Computed values

formula; symmetry; system; method; principal ¹⁴N hyperfine value (smallest in size) [MHz]; principal ¹⁴N hyperfine value (middle in size) [MHz]; principal ¹⁴N hyperfine value (largest in size) [MHz]; core-polarization part of the isotropic ¹⁴N hyperfine coupling [MHz]
alpha-gallium(III) nitride; -; As-Mn pair (As_N–Mn_Ga), charge 0, spin 2, about C3v symmetry, nucleus: N with 4 Ga at 1.99 to 2.01 Å, 2.54 Å from the atom with the most spin; HSE06; 1.43; 1.43; 2.05; -0.15
wurtzite aluminum nitride; #186; Ga-Li pair (Ga_Al–Li_Al), charge -1, spin 1/2, about Cs symmetry, nucleus: N with 3 Al at 1.82 to 1.85 Å and 1 Li at 1.95 Å, 3.31 Å from the atom with the most spin, mean of 2 alike; HSE06; 0.98; 0.98; 6.78; -1.79
h-BN; P63/mmc; Be on B's site next to Si on B's site, at the measured lattice, charge +1, spin 1/2, about C1 symmetry, nucleus: N with 2 B at 1.45 to 1.46 Å and 1 Be at 1.58 Å, with the most spin; HSE06; -9.71; -9.77; 72.5; -26.8
sinoite (disilicon dinitride oxide); -; Cr substitutional on Si, charge +1, spin 1/2, about C1 symmetry, nucleus: N with 1 Cr at 1.75 Å and 2 Si at 1.77 Å, 1.75 Å from the atom with the most spin; HSE06; -3.46; -8.21; -22.9; 5.89